* Ba2Sn (Pnma, #62): MACE-MPA-0 (machine-learned potential) ΔE_f -0.6 eV/atom
* Bi-I, (0001)-oriented surface, 3.9 Å thick film: r2SCAN specific surface energy 0.1 J m-2 [experimental value: Bi (phase not stated): mean surface energy = 0.55 J/m² (523 K, approximate value)]
* LaCuSbO (P4/nmm, #129), (101)-oriented surface, 7.6 Å thick film: revPBE average DOS within approximately ±0.2 eV of the Fermi level 0.334 states/eV per atom
* CrCTe (Pmn21, #31), (100)-oriented surface, 5.1 Å thick film: PBE specific surface energy 0.6 J m-2